DFT results

Pa3Pd2Si4 (No. 12) | DFT-r2SCAN | states at the Fermi level: 0.86 per eV per atom
TaV5Mo4 (P4/mmm) | DFT-r2SCAN | states at the Fermi level: 0.94 per eV per atom
NiPd3V2 (No. 25) | DFT-r2SCAN | states at the Fermi level: 0.62 per eV per atom
CaHfPd2 (No. 123) | DFT-r2SCAN | states at the Fermi level: 0.57 per eV per atom